{"compound": "TaNb3N4", "space_group": "Pmm2", "method": "MACE-MPA-0+D3(BJ) (machine-learned potential)", "Hill-averaged shear modulus GH [GPa]": 170.0, "Hill-averaged Young's modulus [GPa]": 445.4, "ν_VRH": 0.310, "longitudinal wave velocity of the polycrystalline aggregate [km s⁻¹]": 7.875, "polycrystalline shear wave velocity [km s⁻¹]": 4.134, "Debye characteristic temperature from elastic data [K]": 623.5}